amorphous In-Ga-Zn oxide (In:Ga:Zn = 1:1:4), Zn atom (neighbours O at 1.91, 1.93, 2.06, 2.24 and 2.25 Å; nearest metal Ga at 2.87 Å; 2.76 Å from the defect) at interstitial H (charge +1; as a hydroxyl; nearest metals Zn at 2.3 Å, Ga at 2.4 Å, Ga at 2.7 Å, Zn at 2.8 Å and Zn at 3.2 Å) | LAK on r²SCAN geometries (remark: such values missed their lab check; a learned potential made the glass; includes a lasting rearrangement of the glass) | ⁶⁷Zn quadrupole coupling C_Q (eQV_zz/h) -31.5 MHz | quadrupolar asymmetry parameter ηQ 0.42
the gas-phase dissociative ionization e⁻ + Ru(allyl)I(CO)3 → Ru(allyl)I(CO)2⁺ + CO + 2 e⁻ | B2GP-PLYP-D3(BJ)//ωB97X-D3(BJ) (remark: not checked against measurements) | thermochemical threshold at 0 K 9.38 eV
unsupported (100) slab of rutile TiO2 (space group P42/mnm) containing 10 cation layers, bare | one-shot HSE06 on r²SCAN+rVV10 orbitals and geometries (remark: not checked against measurements) | surface energy (mean of both faces) 0.76 J m-2
Cu (fcc) sigma-3 (111)[1-10] symmetric tilt grain boundary containing Ge, one solute atom per 0.66 nm² | PBEsol (remark: the same calculation in r2SCAN missed its lab check) | solute segregation energy to the lowest-energy site from a substitutional site in bulk Cu (negative if bound) -0.01 eV
gaseous Bi(SiH3)⁻, anion of: (silyl)bismuth | ωB97M-V//ωB97X-D3(BJ) | ground-state multiplicity 2
monoclinic (P21/c) Hf0.5Zr0.5O2 with La on 6.25% of the cation sites and compensating vacancies on 1.56% of the O sites, clamped to the polar phase's (001) plane at 0% biaxial strain, in its own lowest orientation, one quasi-random Hf15Zr15La2O63 cell | r²SCAN+rVV10 | effective coordination number of La 6.1 | average bond distance of La to its bonded neighbors 2.362 Å | effective coordination number of Hf 6.6 | average bond distance of Hf to its bonded neighbors 2.128 Å | effective coordination number of Zr 6.6 | average bond distance of Zr to its bonded neighbors 2.139 Å
SiH3⁻ formation from (CH2SiH3)2 by gas-phase DEA with loss of neutral SiH3CH2CH2, parent molecule: 1,4-disilabutane | r²SCAN-D4//ωB97X-D3(BJ) (remark: not checked against measurements) | thermochemical threshold at 0 K 1.89 eV
gas-phase reaction Mo(iPr-amd)3 + NH3 → Mo(NH2)(iPr-amd)2 + HiPr-amd, iPr-amd: N,N'-diisopropylacetamidinato | ωB97M(2)//PBE0-D3(BJ) (remark: not checked against measurements; the saddle lies below the separated products; the barrier from the reactants' complex may be much higher) | ΔH‡ (298 K), one step, relative to separated reactants 21.0 kJ mol⁻¹
gaseous InH2(SMe2), name: (dimethyl sulfide)dihydridoindium | ωB97M-V//ωB97X-D3(BJ) (remark: not checked against measurements) | adiabatic electron affinity Eea 1.10 eV
(101) surface of α-cristobalite SiO2 with a single-silanol density of 4.9 nm⁻², O atom (in C4H10AlO4; bonded to H and O) of the adsorbed product of the step O-AlMe(OiPr)* + O3 → O-AlMe(OCMe2-OOOH)* (earlier: AlMe2(OiPr) monomer binds at O-H and loses Me as CH4), coverage 0.61 per nm² | PBEsol ΔSCF on r²SCAN+rVV10 geometries (remark: its lab check passed, but had no case like this; the product may have lower forms; less sure, as electrons probably drifted into a level that the hole pulls down) | O 1s binding energy (referenced to the vacuum level of the adsorbate-free surface, calibrated to one measured line) 539.08 eV | oxygen 1s core-electron binding energy shift (ΔCEBE) from the same level in the substrate 1.14 eV
Si4O5N2 on (001) silicon, Si dangling bond (backed by two N and one O) (charge +1; 1.4 Å into the amorphous Si4O5N2 from the interface; nearest its centre are Si at 0.0 Å, O at 1.6 Å and N at 1.7 Å) in a stack | PBEsol on HSE06 geometries (remark: atoms' shifts narrowly missed their lab check; one small model of the interface) | defect-induced Si 2p core-level binding-energy shift without final-state effects, for an individual atom 0.0 Å from the defect centre 1.52 eV | defect-induced O 1s core-level binding-energy shift without final-state effects, for an individual atom 1.6 Å from the defect centre 1.03 eV | defect-induced N 1s core-level binding-energy shift without final-state effects, for an individual atom 1.7 Å from the defect centre 0.93 eV | defect-induced N 1s core-level binding-energy shift without final-state effects, for an individual atom 1.8 Å from the defect centre 0.74 eV | defect-induced N 1s core-level binding-energy shift without final-state effects, for an individual atom 1.9 Å from the defect centre 1.92 eV | defect-induced initial-state Si 2p binding-energy shift averaged over 2 atoms 2.5 Å from the defect center 1.08 eV
Y adatom on YSi(010) (CrB prototype, Y-terminated), ideal cut, lowest-energy termination | RPBE (remark: the same calculation in r2SCAN missed its lab check on pure metals' adatoms; uses lower magnetic states in which it wasn't relaxed; this ideal face wouldn't be stable in equilibrium) | energy barrier to migration parallel to [001] 0.56 eV | Ea of diffusion ∥ [001], formation energy included, stoichiometric crystal at 300 °C 2.89 eV | activation energy for migration across [001] 1.22 eV | activation energy Q for diffusion transverse to [001], formation plus migration, at exact stoichiometry and 300 °C 3.54 eV